DFT results

An O atom (bonded to 2 In and 1 Zn; 3.63 Å from the defect) at an O vacancy (charge +2; the missing O was bonded to 1 Ga and 2 Zn; nearest metals Ga at 2.0 Å, Zn at 2.1 Å, Zn at 2.7 Å, Ga at 3.1 Å and Ga at 3.1 Å) in a-InGaZnO4 (cooling rate 3 K/ps) was studied in r²SCAN (remark: such values missed their lab check; a learned potential made the glass; the structure isn't a minimum in HSE06; includes a lasting rearrangement of the glass), where its quadrupole coupling C_Q of ¹⁷O equals 4.81 MHz and its field-gradient asymmetry η equals 0.68.